{"compound": "rearranged form of bare monoclinic HfO2(001), then modified (O replaced by 2 Cl: 5.7 per nm²)", "system": "recoil ejection of HfCl2 from the surface, kick along the outward normal to the group HfCl2 as a whole, which has 1 Hf-O and 2 Hf-Cl bonds to the surface and whose Hf lies 1.98 Å below the highest atom, 1.06 nm² cell at 0 K", "method": "RPBE on r²SCAN geometries", "remark": "not checked against measurements", "frozen-atom removal energy (to take neutral HfCl2 far away with every atom frozen) [eV]": 9.94}